When a C atom (in C12H31GaN3; bonded to 2 H, N and C; C-N 1.49 Å, C-C 1.51 Å; one of 2 alike) of reacted Ga(NEt2)3 (turned into C12H31GaN3 (with H from the slab, on O)) on OH-terminated α-cristobalite SiO₂(101) bearing 4.9 single Si–OH groups per square nanometer (surface coverage 0.61 nm⁻²) is calculated with r2SCAN on r2SCAN+rVV10 geometries (remark: other products may be lower), the Bader atomic charge q(C) in the electronic ground state is 0.33 e, the QTAIM charge of C in the presence of the core hole, including the hole's charge is -0.76 e, the adsorbate Bader electron gain in the core-hole state (overstates charge transfer) is 0.07 and the difference between the highest and lowest initial-state C 1s shifts of like atoms is 0.12 eV. When MoF6 adsorbed on amorphous HfO2 with 6.7 F per nm² (coverage 0.84 per nm², intact) is calculated with RPBE-D3//r2SCAN+rVV10 (remark: not checked against measurements; one small patch, and a learned potential made the glass; the surface is metastable, as it has a lower form; a bond of the surface opens), the adsorption energy E_ads (negative = exothermic) is -0.69 eV. When lanthanum-site silicon paired with lanthanum-site strontium (Si_La–Sr_La) in hexagonal La₂O₃ (charge +1, spin 1/2, about C1 symmetry, nucleus: O with 4 La at 2.37 to 2.45 Å, 2.88 Å from the atom with the most spin) is calculated with hybrid DFT (HSE06) (remark: a lower, rearranged state exists), the ¹⁷O HFC principal value Aii (lowest in magnitude) is 1.31 MHz, the ¹⁷O principal hyperfine coupling constant (middle by magnitude) is 1.39 MHz, the principal component of A(¹⁷O) with the largest absolute value is -16.2 MHz and the core-polarisation term of the isotropic ¹⁷O HFCC is 4.87 MHz. When S on Si's site next to Te on Si's site in diamond cubic Si in Fd-3m (charge +1, spin 1/2, about Cs symmetry, nucleus: S with 3 Si at 2.29 to 2.31 Å, part of the defect, 2.31 Å from the atom with the most spin) is calculated with hybrid DFT (HSE06) (remark: probably depends on the cell's size; sensitive to the k-mesh; the isotropic part lacks core polarization), the smallest-magnitude principal component of A(³³S) is 144 MHz, the intermediate-magnitude principal value of the ³³S hyperfine tensor is 144 MHz and the largest-magnitude principal component of A(³³S) is 150 MHz. When a Ga atom (bonded to 4 O; 2.95 Å from the defect) at interstitial H (charge -1; as a hydroxyl; nearest metals Zn at 2.3 Å, Zn at 2.4 Å, Zn at 2.5 Å, In at 2.9 Å and Zn at 2.9 Å) in amorphous multicomponent oxide with In, Ga and Zn cations in a mole ratio of 5:1:6 is calculated with LAK on r2SCAN geometries (remark: such values missed their lab check; a learned potential made the glass; it may ionize in a larger cell; metals trap two of the electrons, and in HSE06 such forms are almost never as stable as charge +1; includes a lasting rearrangement of the glass), the C_Q(⁷¹Ga) is -8.6 MHz. We ran PBEsol + Kubo-Greenwood on a random distribution of Si on the Y sublattice of YSi in Cmcm, #63 (6.2 defects per 100 lattice sites, i.e. 12% of the Y sublattice, static lattice, directionally averaged) (remark: many defects may have changed form on relaxing) and found that its electrical resistivity in the T → 0 limit is 141 uOhm cm and its residual electrical resistivity normalized by defect concentration is 23 μΩ cm per % of sites. When the reactant complex of the gas-phase abstraction Pt(MeCp)(CH3)3 + CF3 → Pt(cyclo[C(CH2)CHCHCHCH])(CH3)3 + CHF3 (in the doublet electronic state) is calculated with ωB97M-V//ωB97X-D3(BJ) (remark: not checked against measurements), the ΔH(298 K) relative to separated reactants is -4.9 kJ/mol. We ran DFT (r2SCAN) on chlorine replacing carbon at the silicon-core 90° Shockley partial basal dislocation in SiC in P6₃mc, #186 (4H polytype, Burgers vector 1/3⟨1-100⟩, line along ⟨11-20⟩, glide plane (0001), core structure: glide set, with the single-period reconstruction, one defect per 12.3 Å of line) (remark: this method missed its lab check in Si) and found that its binding energy to the dislocation (positive = attractive) for a mid-gap Fermi level, charge state +1 at the core and +3 in the bulk is 2.12 eV, its dislocation binding energy of the defect with charge +3, positive if attractive is 1.48 eV, its dislocation binding energy of the defect with charge +2, positive if attractive is 1.73 eV and its dislocation binding energy of the defect with charge +1, positive if attractive is 2.69 eV. We ran DFT (r2SCAN) on an As dangling bond (backed by two Ga and one Al) with added H near the interface of Al2O3 on As-terminated GaAs(001) (1.0 Å into the GaAs from interface 2, the lower As-terminated (001) face of GaAs against Al2O3) (remark: one site in one model; shallow levels aren't counted; a lower structure may be missing) and found that its charge state stable throughout the band gap of GaAs is 0.00 e. We ran DD-PBE0 on HSE06 geometries on Al on Zr's site next to a vacancy of O in monoclinic ZrO2 in P21/c (charge 0, spin 1/2, on the O site with 3 Zr at a mean 2.09 Å, about C1 symmetry, nucleus: Zr with 6 O at 2.04 to 2.26 Å, with the most spin) and found that its Voronoi spin population of the atom is 0.349 electrons. When arsenic-site germanium (Ge_As) in Al₈SbAs₇ in F-43m, #216 (ordered alloy, 24g Wyckoff site, 4-fold Al coordination, average bond length 2.47 Å) is calculated with hybrid DFT (HSE06) (remark: a further charge may be stable; not checked against measurements), the highest stable charge state is 0.00 e and the lowest thermodynamically stable charge state is -1 e. We ran r2SCAN+rVV10 on the reaction PH3(g) → PH2* + H* (dissociative adsorption; PH2 goes to the In atom and H to the As atom) at two bonded surface atoms (bare In and bare As) on clean GaAs (110) (cell cross-section 1.35 nm² parallel to the surface) and found that its transition-state interatomic distance of the P–In bond made in the reaction is 2.57 angstrom, its transition-state interatomic distance of the H–As bond made in the reaction is 1.73 angstrom, its TS bond length of the P–H bond that is cleaved is 1.85 angstrom and its lower-bound estimate of the transition structure's imaginary frequency is 830 1/cm. We ran PBEsol ΔSCF on r2SCAN+rVV10 geometries on a C atom (in CH3; bonded to 3 H, and to 3 Ru of the surface) of the adsorbed product of the step SiMe3* → SiMe2* + Me* (earlier: SiMe3(NMe2) dissociates at its bond to NMe2) on clean Ru(0001) (surface coverage 0.99 nm⁻²) (remark: not checked against measurements; the product may have lower forms) and found that its core-level C 1s binding-energy shift (relative to C bonded to 3 H and Si in gaseous SiMe3(NMe2), after adding the adsorbate-free surface's work function) is -0.26 eV. When zinc-site chromium (Cr_Zn) in wurtzite ZnO (charge +1, spin 3/2, about Cs symmetry, nucleus: Zn with 4 O at 1.95 to 2.05 Å, 3.21 Å from the atom with the most spin) is calculated with hybrid DFT (HSE06), the eQV_zz/h (⁶⁷Zn) is 15.8 MHz, the η_EFG is 0.16, the Voronoi spin population of the atom is 0.002 electrons, the integrated s spin density inside the atomic PAW sphere is 0.001 electrons and the p contribution to the site's PAW-sphere spin magnetisation is 0.001 electrons. We ran rev-vdW-DF2 on an ordered monolayer of the thiol C11H24S (R-SH → RS* + H*, R = undecyl, H* on a surface anion) on unfunctionalized AlN(10-10) (areal density 2.59 nm⁻², 2-molecule supercell) (remark: not checked against measurements) and found that its reaction energy per molecule relative to the uncoated surface and gas-phase molecules (negative = favorable) is -3.85 eV and its ΔE_rxn per unit area (vs uncoated surface + gas, negative if exothermic) is -10.0 eV/nm². When hafnium-site iron (Fe_Hf) in HfSiO₄ in I4₁/amd, #141 (charge -1, spin 5/2, about D2d symmetry, nucleus: Si with 4 O at 1.61 to 1.64 Å, 2.99 Å from the atom with the most spin, mean of 2 alike) is calculated with r2SCAN on HSE06 geometries, the Voronoi spin population of the atom is 0.001 electrons.